## bare β-Ga2O3(010), surface Ga atom (bonded to 6 O; 1.5 Å below the surface's top heavy atom; one of 4 alike)
HSE06 ΔSCF on r2SCAN+rVV10 geometries results
remark: its lab check passed, but had no case like this; the surface is metastable, as it has a lower form; its calibration, in a metal, may not carry over
Ga 2p3/2 CEBE (vs. vacuum, calibrated to one measured line): 1123.21 eV

## manganese atom replacing rhodium at the Σ3 [1-10](112) symmetric tilt grain boundary in RhAl of CsCl type, one solute atom per 0.87 nm²
RPBE results
remark: not checked against measurements
ΔE_seg for the lowest-energy segregation site, bulk RhAl substitutional reference (negative = attractive): 0.10 eV